{"formula": "4H-silicon carbide", "case": "vanadium-on-carbon substitution, polytype 4H, cubic-like (k) C position, uncharged, 3 unpaired e⁻, V displaced on relaxation to an interstitial-like position next to the vacated site, 1E20 defects/cm3", "xc": "HSE06 (partly with r2SCAN force constants) + T-matrix and Boltzmann transport", "remark": "the same calculation in r2SCAN missed its lab check; leaves out scattering by the defect's spin or reorientation; from a small supercell, whose images affect the defect strongly", "lattice thermal conductivity at 300 K (perpendicular to c) [W/(m K)]": 188, "lattice thermal conductivity at 300 K (along c) [W/(m K)]": 174}
{"formula": "tetragonal germanium dioxide", "case": "carbon-on-oxygen substitution (C_O), defect charge q = 0, n_def = 1 × 10^20 cm^-3, orientation-averaged", "xc": "PBEsol (partly with r2SCAN force constants) + T-matrix and Boltzmann transport", "remark": "the same calculation in r2SCAN missed its lab check; the change in the bonds probably reaches beyond the atoms calculated", "lattice thermal conductivity at 300 K (with only the defect's mass change) [W/(m K)]": 44.8, "lattice thermal conductivity at 300 K (with only the defect's force-constant change) [W/(m K)]": 38.3}
{"formula": "magnesium oxide", "case": "iron interstitial (Fe_i), 1 × 10^20 defects per cm^3, each with charge +2 and 4 unpaired electrons, no phonon scattering by free carriers", "xc": "r2SCAN + T-matrix and Boltzmann transport", "remark": "this method missed its lab check on dopants that give free carriers; the defect's scattering is probably a little low; leaves out scattering by the defect's spin or reorientation; rough, as an atom is too loosely held to be harmonic", "lattice thermal conductivity at 300 K (free paths limited by boundaries to 20 nm) [W/(m K)]": 13.8, "lattice thermal conductivity at 300 K (free paths limited by boundaries to 100 nm) [W/(m K)]": 19.8, "lattice thermal conductivity at 300 K (free paths limited by boundaries to 1000 nm) [W/(m K)]": 24.8}
{"formula": "diamond (carbon)", "case": "aluminum interstitial (Al_i), 1 × 10²⁰ cm⁻³ defects in the +2 charge state, 1 unpaired electron each, excluding scattering by free carriers", "xc": "HSE06 (partly with r2SCAN force constants) + T-matrix and Boltzmann transport", "remark": "the same calculation in r2SCAN missed its lab check on dopants that give free carriers; leaves out scattering by the defect's spin or reorientation; from a small supercell, whose images affect the defect strongly", "lattice thermal conductivity at 300 K (free paths limited by boundaries to 20 nm) [W/(m K)]": 57.5, "lattice thermal conductivity at 300 K (free paths limited by boundaries to 100 nm) [W/(m K)]": 135, "lattice thermal conductivity at 300 K (free paths limited by boundaries to 1000 nm) [W/(m K)]": 260}
{"formula": "cubic boron arsenide", "sg": "F-43m", "case": "tin-on-arsenic substitution (Sn_As), charge -1, defect conc. 1E20 cm-3, w/o free-carrier scattering", "xc": "PBEsol (partly with r2SCAN force constants) + T-matrix and Boltzmann transport", "remark": "the same calculation in r2SCAN missed its lab check on dopants that give free carriers", "lattice thermal conductivity at 300 K (with only the defect's mass change) [W/(m K)]": 236, "lattice thermal conductivity at 300 K (with only the defect's force-constant change) [W/(m K)]": 426}
{"formula": "zinc-blende GaP", "sg": "F-43m", "case": "Ge on P's site, charge -1, no free-carrier scattering", "xc": "r2SCAN + T-matrix and Boltzmann transport", "remark": "this method missed its lab check on dopants that give free carriers; the defect's scattering is probably a little low", "lattice thermal conductivity at 300 K (1e17 defects/cm³) [W/(m K)]": 104, "lattice thermal conductivity at 300 K (1e18 defects/cm³) [W/(m K)]": 102, "lattice thermal conductivity at 300 K (1e19 defects/cm³) [W/(m K)]": 92.8, "lattice thermal conductivity at 300 K (1e20 defects/cm³) [W/(m K)]": 60.2, "lattice thermal conductivity at 300 K (1e21 defects/cm³) [W/(m K)]": 28.7}
{"formula": "rhombohedral indium gallium zinc oxide", "sg": "R3m", "case": "vanadium-on-indium substitution, modeled as ordered, net charge +2 per defect, ignoring phonon scattering by free carriers, mean over all directions", "xc": "HSE06 (partly with r2SCAN force constants) + T-matrix and Boltzmann transport", "remark": "the same calculation in r2SCAN missed its lab check on dopants that give free carriers; the defect's scattering is probably a little low; the change in the bonds probably reaches beyond the atoms calculated; the real, disordered material conducts heat much less well", "lattice thermal conductivity at 300 K (1e17 defects/cm³) [W/(m K)]": 25.4, "lattice thermal conductivity at 300 K (1e18 defects/cm³) [W/(m K)]": 25.2, "lattice thermal conductivity at 300 K (1e19 defects/cm³) [W/(m K)]": 24.0, "lattice thermal conductivity at 300 K (1e20 defects/cm³) [W/(m K)]": 18.4, "lattice thermal conductivity at 300 K (1e21 defects/cm³) [W/(m K)]": 9.39}
{"formula": "zinc blende GeSi", "case": "platinum-on-germanium substitution (Pt_Ge), ordered model, charge q = 0, n_def = 1×10²⁰ cm⁻³", "xc": "r2SCAN + T-matrix and Boltzmann transport", "remark": "this method missed its lab check; rough, as its electronic state depends on the k-points; the real, disordered material conducts heat much less well; rough, as an atom is too loosely held to be harmonic", "lattice thermal conductivity at 300 K (free paths limited by boundaries to 20 nm) [W/(m K)]": 6.95, "lattice thermal conductivity at 300 K (free paths limited by boundaries to 100 nm) [W/(m K)]": 12.4, "lattice thermal conductivity at 300 K (free paths limited by boundaries to 1000 nm) [W/(m K)]": 16.2}
{"formula": "β-silicon nitride", "case": "selenium-on-nitrogen substitution (Se_N), N 2c site on the threefold axis, +1 charge state, free-carrier scattering neglected, defect concentration 1 × 10²⁰ cm⁻³, directionally averaged", "xc": "r2SCAN + T-matrix and Boltzmann transport", "remark": "this method missed its lab check on dopants that give free carriers; the defect's scattering is probably a little low; this method makes the pure crystal's conductivity far too high", "lattice thermal conductivity at 300 K (with only the defect's force-constant change) [W/(m K)]": 131}
{"formula": "c-boron phosphide", "case": "indium-on-boron substitution (In_B), neutral, defect concentration 1 × 10²⁰ cm⁻³", "xc": "r2SCAN + T-matrix and Boltzmann transport", "remark": "this method missed its lab check", "lattice thermal conductivity at 300 K (with only the defect's mass change) [W/(m K)]": 139, "lattice thermal conductivity at 300 K (with only the defect's force-constant change) [W/(m K)]": 242}
{"formula": "cubic boron nitride", "sg": "F-43m", "case": "copper interstitial (Cu_i), charge state -1, free-carrier scattering neglected", "xc": "PBEsol (partly with r2SCAN force constants) + T-matrix and Boltzmann transport", "remark": "the same calculation in r2SCAN missed its lab check on dopants that give free carriers; the defect's scattering is probably a little low; from a small supercell, whose images affect the defect strongly", "lattice thermal conductivity at 300 K (1e17 defects/cm³) [W/(m K)]": 861, "lattice thermal conductivity at 300 K (1e18 defects/cm³) [W/(m K)]": 810, "lattice thermal conductivity at 300 K (1e19 defects/cm³) [W/(m K)]": 594, "lattice thermal conductivity at 300 K (1e20 defects/cm³) [W/(m K)]": 249}
{"formula": "alpha-gallium oxide", "sg": "R-3c", "case": "nitrogen-on-oxygen substitution (N_O), charge -1, defect conc. 1E20 cm-3, w/o free-carrier scattering", "xc": "PBEsol (partly with r2SCAN force constants) + T-matrix and Boltzmann transport", "remark": "the same calculation in r2SCAN missed its lab check on dopants that give free carriers; the defect's scattering is probably a little low", "lattice thermal conductivity at 300 K (perpendicular to c) [W/(m K)]": 14.7, "lattice thermal conductivity at 300 K (along c) [W/(m K)]": 15.3}
{"formula": "cubic indium oxide", "case": "carbon-on-oxygen substitution (C_O), charge state -1, 1 unpaired electron, free-carrier scattering neglected", "xc": "HSE06 (partly with r2SCAN force constants) + T-matrix and Boltzmann transport", "remark": "the same calculation in r2SCAN missed its lab check on dopants that give free carriers; the defect's scattering is probably a little low; leaves out scattering by the defect's spin or reorientation; the change in the bonds probably reaches beyond the atoms calculated", "lattice thermal conductivity at 300 K (1e17 defects/cm³) [W/(m K)]": 12.8, "lattice thermal conductivity at 300 K (1e18 defects/cm³) [W/(m K)]": 12.7, "lattice thermal conductivity at 300 K (1e19 defects/cm³) [W/(m K)]": 12.6, "lattice thermal conductivity at 300 K (1e20 defects/cm³) [W/(m K)]": 11.5, "lattice thermal conductivity at 300 K (1e21 defects/cm³) [W/(m K)]": 7.88}
{"formula": "diamond cubic Si", "sg": "Fd-3m", "case": "Er on Si's site, charge -1, Er relaxed off the site, no free-carrier scattering", "xc": "HSE06 (partly with r2SCAN force constants) + T-matrix and Boltzmann transport", "remark": "the same calculation in r2SCAN missed its lab check on dopants that give free carriers; rough, as it's largely extrapolated to long waves; from a small supercell, whose images affect the defect strongly; rough, as an atom is too loosely held to be harmonic", "lattice thermal conductivity at 300 K (1e21 defects/cm³) [W/(m K)]": 9.01}
{"formula": "germanium", "case": "substitutional molybdenum (Mo_Ge), neutral charge state, spin magnetic moment 2 μB", "xc": "r2SCAN + T-matrix and Boltzmann transport", "remark": "this method missed its lab check; leaves out scattering by the defect's spin or reorientation", "lattice thermal conductivity at 300 K (1e17 defects/cm³) [W/(m K)]": 60.3, "lattice thermal conductivity at 300 K (1e18 defects/cm³) [W/(m K)]": 59.9, "lattice thermal conductivity at 300 K (1e19 defects/cm³) [W/(m K)]": 56.0, "lattice thermal conductivity at 300 K (1e20 defects/cm³) [W/(m K)]": 41.1, "lattice thermal conductivity at 300 K (1e21 defects/cm³) [W/(m K)]": 19.6}
{"formula": "aluminum nitride", "case": "oxygen-on-nitrogen substitution (O_N), q = -1, O relaxed off-site, no electron–phonon scattering, defect density 1e20 cm⁻³, isotropic average", "xc": "HSE06 (partly with r2SCAN force constants) + T-matrix and Boltzmann transport", "remark": "the same calculation in r2SCAN missed its lab check on dopants that give free carriers", "lattice thermal conductivity at 300 K (with only the defect's mass change) [W/(m K)]": 339}
{"formula": "aluminum antimonide", "case": "zinc-on-aluminum substitution (Zn_Al), charge -1, defect conc. 1E20 cm-3, w/o free-carrier scattering", "xc": "r2SCAN + T-matrix and Boltzmann transport", "remark": "this method missed its lab check on dopants that give free carriers; the defect's scattering is probably a little low", "lattice thermal conductivity at 300 K (free paths limited by boundaries to 20 nm) [W/(m K)]": 5.22, "lattice thermal conductivity at 300 K (free paths limited by boundaries to 100 nm) [W/(m K)]": 12.6, "lattice thermal conductivity at 300 K (free paths limited by boundaries to 1000 nm) [W/(m K)]": 26.1}
{"formula": "gallium arsenide", "case": "hydrogen interstitial (H_i), charge +1, defect conc. 1E20 cm-3, w/o free-carrier scattering", "xc": "HSE06 (partly with r2SCAN force constants) + T-matrix and Boltzmann transport", "remark": "the same calculation in r2SCAN missed its lab check on dopants that give free carriers; the defect's scattering is probably a little low; from a small supercell, whose images affect the defect strongly; rough, as an atom is too loosely held to be harmonic", "lattice thermal conductivity at 300 K (with only the defect's force-constant change, as if it had no mass) [W/(m K)]": 28.5}
{"formula": "wurtzite BeO", "sg": "P63mc", "case": "S on O's site, neutral, 1e20 defects/cm³", "xc": "HSE06 (partly with r2SCAN force constants) + T-matrix and Boltzmann transport", "remark": "the same calculation in r2SCAN missed its lab check", "lattice thermal conductivity at 300 K (perpendicular to c) [W/(m K)]": 221, "lattice thermal conductivity at 300 K (along c) [W/(m K)]": 232}
{"formula": "corundum (alumina)", "case": "hydrogen-on-oxygen substitution (H_O), charge state +1, free-carrier scattering neglected, defect concentration 1 × 10²⁰ cm⁻³, directionally averaged", "xc": "PBEsol (partly with r2SCAN force constants) + T-matrix and Boltzmann transport", "remark": "the same calculation in r2SCAN missed its lab check on dopants that give free carriers", "lattice thermal conductivity at 300 K (with only the defect's mass change) [W/(m K)]": 36.1}
{"formula": "wurtzite ZnO", "sg": "P63mc", "case": "Ga on Zn's site, charge +1, no free-carrier scattering, 1e20 defects/cm³, averaged over directions", "xc": "r2SCAN + T-matrix and Boltzmann transport", "remark": "this method missed its lab check on dopants that give free carriers; the defect's scattering is probably a little low", "lattice thermal conductivity at 300 K (with only the defect's force-constant change) [W/(m K)]": 43.9}
{"formula": "B3 aluminum phosphide", "case": "carbon-on-aluminum substitution (C_Al), charge +1, defect conc. 1E20 cm-3, w/o free-carrier scattering", "xc": "HSE06 (partly with r2SCAN force constants) + T-matrix and Boltzmann transport", "remark": "the same calculation in r2SCAN missed its lab check on dopants that give free carriers", "lattice thermal conductivity at 300 K (with only the defect's mass change) [W/(m K)]": 92.1}